Computed values

We ran r2SCAN meta-GGA on the orthorhombic ZrMoGe(0 0 1) surface [Pnma] (12.4 Å thick film) and found that its mean distance to the nearest neighbour is 2.643 Å, its distance between the film's outermost nuclei is 10.82 Å and its shortest distance between two atoms is 2.560 Å. We ran r2SCAN meta-GGA on the monoclinic Y2RhSn(1 0 0) surface [P2_1/m] (5.8 Å thick film) and found that its mean distance to the nearest neighbour is 2.783 Å, its distance between the film's outermost nuclei is 4.378 Å and its shortest distance between two atoms is 2.740 Å. We ran r2SCAN meta-GGA on the rhombohedral Zr3NbC2N2(11-20) surface [R-3m] (8.1 Å thick film) and found that its mean distance to the nearest neighbour is 2.175 Å, its distance between the film's outermost nuclei is 6.404 Å and its shortest distance between two atoms is 2.069 Å. When the (110) surface of RhCo2Ni2Al5 [P4/mmm] (6.1 Å film) is calculated with r2SCAN meta-GGA, the mean distance to the nearest neighbour is 2.444 Å, the distance between the film's outermost nuclei is 4.237 Å and the shortest distance between two atoms is 2.372 Å. When the monoclinic Rb2In2As2O(0 1 0) surface [C2/m] (10.7 Å thick film) is calculated with HSE06 hybrid DFT, the mean distance to the nearest neighbour is 2.481 Å, the distance between the film's outermost nuclei is 9.014 Å and the shortest distance between two atoms is 2.019 Å. When the cubic BaPdGa(0 0 1) surface [P2_13] (10.2 Å thick film) is calculated with r2SCAN meta-GGA, the mean distance to the nearest neighbour is 2.668 Å, the distance between the film's outermost nuclei is 8.698 Å and the shortest distance between two atoms is 2.402 Å. We ran r2SCAN meta-GGA on the tetragonal Fr2WOCl5(1 0 0) surface [I4mm] (14.3 Å thick film) and found that its mean distance to the nearest neighbour is 2.514 Å, its distance between the film's outermost nuclei is 14.03 Å and its shortest distance between two atoms is 1.703 Å. We ran r2SCAN+D3(BJ) on a two-dimensional (2D) nanosheet of monoclinic Nb2WMo2S10 [Cm] (2L) and found that its mean distance to the nearest neighbour is 2.412 Å, its height between the outermost atoms is 9.163 Å and its mean spacing of the layers is 6.036 Å. We ran HSE06 hybrid DFT on the hexagonal rubidium nickel tribromide(10-10) surface [P6_3/mmc] (18.8 Å thick film) (remark: not the ground state) and found that its mean distance to the nearest neighbour is 2.774 Å, its distance between the film's outermost nuclei is 16.96 Å and its shortest distance between two atoms is 2.535 Å. We ran r2SCAN meta-GGA on the (110) surface of Mo2RuCu [P4mm] (9.0 Å film) and found that its mean distance to the nearest neighbour is 2.541 Å, its distance between the film's outermost nuclei is 7.407 Å and its shortest distance between two atoms is 2.504 Å. When the (101) surface of Fr2PoCl4Br2 [I4/mmm] (12.4 Å film) is calculated with HSE06 hybrid DFT, the mean distance to the nearest neighbour is 2.899 Å, the distance between the film's outermost nuclei is 9.785 Å and the shortest distance between two atoms is 2.591 Å. We ran r2SCAN meta-GGA on the orthorhombic HfPd2Cu(1 0 0) surface [Pmmn] (4.5 Å thick film) and found that its mean distance to the nearest neighbour is 2.608 Å, its distance between the film's outermost nuclei is 2.913 Å and its shortest distance between two atoms is 2.568 Å. We ran HSE06 hybrid DFT on the rhombohedral LuSF(11-20) surface [R-3m] (7.8 Å thick film) and found that its mean distance to the nearest neighbour is 2.363 Å, its distance between the film's outermost nuclei is 6.179 Å and its shortest distance between two atoms is 2.137 Å. When the orthorhombic VW5Mo6(0 0 1) surface [Immm] (19.9 Å thick film) is calculated with r2SCAN meta-GGA, the mean distance to the nearest neighbour is 2.684 Å, the distance between the film's outermost nuclei is 17.70 Å and the shortest distance between two atoms is 2.607 Å. We ran r2SCAN meta-GGA on the hexagonal RbAuTe(11-20) surface [P6_3/mmc] (9.4 Å thick film) and found that its mean distance to the nearest neighbour is 2.891 Å, its distance between the film's outermost nuclei is 7.642 Å and its shortest distance between two atoms is 2.584 Å. When the (100) surface of LuVO3 [Pnma] (11.1 Å film) is calculated with HSE06 hybrid DFT, the mean distance to the nearest neighbour is 1.996 Å, the distance between the film's outermost nuclei is 10.10 Å and the shortest distance between two atoms is 1.868 Å. When a two-dimensional (2D) nanosheet of monoclinic Pt3TeS2Se3 [Cm] (1 monolayer) is calculated with r2SCAN+D3(BJ), the mean distance to the nearest neighbour is 2.466 Å, the height between the outermost atoms is 2.873 Å, the lattice constant a is 3.675 Å and the lattice constant b is 19.10 Å. When a (11-20) film of Sr2LaTe3 (about 9 Å thick ({110} on the underlying cubic axes), with Pb for the outermost Sr) is calculated with DFT (PBEsol), the mean distance to the nearest neighbour is 3.101 Å, the height between the outermost atoms is 7.217 Å and the distance from a replaced site to the nearest atom of the rest of the film is 3.047 Å. When the hexagonal SrCu3Si2(10-10) surface [P6_3/mmc] (3.5 Å thick film) is calculated with r2SCAN meta-GGA, the mean distance to the nearest neighbour is 2.433 Å, the distance between the film's outermost nuclei is 2.491 Å and the shortest distance between two atoms is 2.295 Å. When the (010) surface of Cr4Ni [Fmmm] (3.9 Å film) is calculated with r2SCAN meta-GGA, the mean distance to the nearest neighbour is 2.277 Å, the distance between the film's outermost nuclei is 1.939 Å and the shortest distance between two atoms is 2.195 Å. We ran HSE06 hybrid DFT on the trigonal BeCdSSe(11-20) surface [P3m1] (9.5 Å thick film) and found that its mean distance to the nearest neighbour is 2.240 Å, its distance between the film's outermost nuclei is 8.574 Å and its shortest distance between two atoms is 2.051 Å. We ran DFT (PBEsol) on the orthorhombic CoFe(0 1 0) surface [Cmme] (5.9 Å thick film) and found that its mean distance to the nearest neighbour is 2.381 Å, its distance between the film's outermost nuclei is 4.008 Å and its shortest distance between two atoms is 2.359 Å. We ran r2SCAN meta-GGA on the orthorhombic Si2CSn(1 0 0) surface [Fmm2] (9.2 Å thick film) and found that its mean distance to the nearest neighbour is 1.943 Å, its distance between the film's outermost nuclei is 8.010 Å and its shortest distance between two atoms is 1.785 Å. When the monoclinic Sc2VC2(0 1 0) surface [C2/c] (4.8 Å thick film) is calculated with r2SCAN meta-GGA, the mean distance to the nearest neighbour is 2.055 Å, the distance between the film's outermost nuclei is 4.468 Å and the shortest distance between two atoms is 1.944 Å. We ran HSE06+D3 on a two-dimensional (2D) nanosheet of monoclinic WMo2Se3Te3 [Cm] (2L) and found that its mean distance to the nearest neighbour is 2.572 Å, its height between the outermost atoms is 10.77 Å and its mean spacing of the layers is 6.977 Å. When the tetragonal SrNiSiN(1 0 0) surface [P4/nmm] (3.7 Å thick film) is calculated with r2SCAN meta-GGA, the mean distance to the nearest neighbour is 2.005 Å, the distance between the film's outermost nuclei is 1.952 Å and the shortest distance between two atoms is 1.663 Å. When the (001) surface of MgZrSn [P4/nmm] (7.8 Å film) is calculated with r2SCAN meta-GGA, the mean distance to the nearest neighbour is 2.923 Å, the distance between the film's outermost nuclei is 5.299 Å and the shortest distance between two atoms is 2.922 Å. When a two-dimensional (2D) nanosheet of 4H-cadmium bromide (2L) is calculated with HSE06+D3, the mean distance to the nearest neighbour is 2.793 Å, the height between the outermost atoms is 9.612 Å and the mean spacing of the layers is 6.495 Å. We ran r2SCAN meta-GGA on the (100) surface of Pd2AgSn8 [C2/m] (8.2 Å film) and found that its mean distance to the nearest neighbour is 2.721 Å, its distance between the film's outermost nuclei is 7.026 Å and its shortest distance between two atoms is 2.688 Å. We ran HSE06 hybrid DFT on the rhombohedral ordered MgSe0.25Te0.75(11-20) surface [R3m] (6.7 Å thick film) and found that its mean distance to the nearest neighbour is 2.656 Å, its distance between the film's outermost nuclei is 4.932 Å and its shortest distance between two atoms is 2.489 Å. We ran r2SCAN meta-GGA on the (110) surface of ScZr5Zn4 [P4/mmm] (9.2 Å film) and found that its mean distance to the nearest neighbour is 2.843 Å, its distance between the film's outermost nuclei is 7.334 Å and its shortest distance between two atoms is 2.738 Å. When a (100) film of YAu (about 11 Å thick, with Pd for the outermost Au) is calculated with DFT (PBEsol), the mean distance to the nearest neighbour is 2.885 Å, the height between the outermost atoms is 8.899 Å and the distance from a replaced site to the nearest atom of the rest of the film is 2.807 Å.